BaSc₄Ga₅ (P4/mmm) by PET-OMAD-S (machine-learned potential) (remark: without LO-TO splitting) -> highest Γ-point phonon frequency 233 cm^-1
Ba2BiTaO6 (R-3), +3.6% shear strain between [1-100] and [0001] by CHGNet 0.3.0 (machine-learned potential) -> energy difference ΔE with respect to the unstrained lattice 1.139 meV atom⁻¹, tangential stress 1.020 GPa